Within HSEsol, HgZnAs4 (space group Pc) is found to have a formation energy from the elements of -0.10 eV/atom.

Ca2Hf5O12 (space group P1) was studied in r2SCAN with independent particles and HSE06's gap, at long wavelengths, where its independent-particle birefringence Δn in the long-wavelength limit equals 0.042 and its zero-frequency IPA refractive index n(0) equals 1.98.

Within the Boltzmann equation for a metal (on r2SCAN's electron-phonon coupling, with PBEsol's spin-orbit correction), Sc2HfN3 (space group P-3m1) is found to have a conduction-electron mean free path at room temperature calculated with r2SCAN plus any correction for spin-orbit interaction of 11.7 nm, an intrinsic (phonon-limited) resistivity ρe-ph at room temperature (r²SCAN plus SOC correction, if any) of 13.26 μΩ·cm, a ρ(300 K) for 8 nm × 8 nm wire (r2SCAN, SOC-corrected where applicable) of 28.8 μΩ·cm, a Drude relaxation time at room temperature (r2SCAN, with any spin-orbit correction) of 12.9 fs, a resistivity anisotropy ρ_max/ρ_min of 1.38 and a phonon-limited resistivity along the most conductive direction at room temperature of 12.04 μΩ·cm.

Ba3MgTe2S3 (space group P21) was studied in AMSET without the carriers' screening of phonons (r2SCAN's bands fitted to HSE06's, with spin-orbit coupling), where its polar optical phonon (POP) fraction of intrinsic electron scattering at 600 K equals 87 %, its n-type power factor anisotropy at 600 K (AMSET, best-axis peak over worst-axis value at the same doping) equals 1000, its maximum n-type power factor along the best axis at 600 K (AMSET) equals 22.6 μW/(cm K²), its n-type electrical conductivity from AMSET at a carrier density of 10¹⁹ cm⁻³ and T = 600 K equals 8 S/cm and its AMSET carrier mobility at an n-type doping level of 10¹⁹ cm⁻³ and T = 600 K equals 5 cm2/V·s.

Na4CuO3 (space group Immm) was studied in r2SCAN+U, where its formation energy from the elements equals -1.24 eV/atom.

KAl2GeAs (space group P2/m) was studied in r2SCAN+rVV10, where its shear modulus μ equals 32 GPa and its Young's modulus of elasticity equals 78 GPa.

ScSiSe3 (space group P-31m) was studied in r2SCAN+rVV10, where its volume per atom equals 24.4 Å3/atom.

Within DFT (r2SCAN), MgTaN2 (space group P63/mmc) is found to have an RMS Fermi velocity vF,rms of 3.58 10⁵ m/s, a plasma energy along the a direction of 2.83 eV, a b-axis plasma energy ħω_p of 2.83 eV and an unscreened plasma frequency along c of 2.27 eV.